First-principles data

gaseous AlMe2(NSi2H6), name: (disilylamido)dimethylaluminium | r2SCAN-D4//ωB97X-D3(BJ) (remark: this method's mean absolute error is over its lab check's limit) | vertical ionization energy 9.05 eV
gaseous SiBr(OMe), name: bromo(methoxo)silicon | B2GP-PLYP-D3(BJ)//ωB97X-D3(BJ) (remark: not checked against measurements) | vertical ionization energy 9.42 eV | adiabatic ionization energy 8.86 eV | vertical electron affinity 0.16 eV | adiabatic electron affinity 0.56 eV | anion vertical detachment energy 1.02 eV